Formula, System, Functional, Result
H2O on the 2×1 reconstructed Si(100) surface terminated by one H per dimer atom, "coverage 0.85 × 10¹⁴ cm⁻², molecular state", r2SCAN+rVV10, shortest nonbonded H···H distance between adsorbate and surface 2.06 Å; largest change in oxygen-hydrogen bond length on adsorption 0.003 Å
B2H6 adsorbed on an α-cristobalite SiO2(101) slab carrying 4.9 Si-CH3 per nm², "coverage 0.61 × 10¹⁴ cm⁻², molecular state", r2SCAN+rVV10, shortest nonbonded H···H distance between adsorbate and surface 2.40 Å; largest change in boron-hydrogen bond length on adsorption 0.003 Å
CoCp2 adsorbed on β-Si3N4(0001) with 6.0 NH2 and 6.0 NH per nm², "coverage 0.67 per nm², intact", r2SCAN+rVV10, shortest nonbonded H···H distance between adsorbate and surface 2.21 Å; largest change in cobalt-carbon bond length on adsorption -0.072 Å; largest C-C bond length change upon adsorption 0.038 Å
"propane adsorbed on hydroxylated α-Al2O3(0001), with 15.3 bridging OH per nm²", "coverage 0.73 × 10¹⁴ cm⁻², molecular state", r2SCAN+rVV10, shortest nonbonded H···H distance between adsorbate and surface 2.05 Å